Crystal & Symmetry & Theory & Result \\
\hline
antiperovskite La3AlN & Pm-3m & DFT-r2SCAN & resistivity at 300 K 40.9 μΩ cm \\
orthorhombic TbCoNiSi$_{6}$ & #63 & DFT-r2SCAN & density 5.41 g/cm³; states at Fermi level 0.21 per eV per atom \\
rhombohedral CaGeF & #166 & DFT-r2SCAN & energy of formation -2.38 eV per atom \\
Li2UF6 & P31m & DFT-HSE06 & volume 11.3 Å³ per atom \\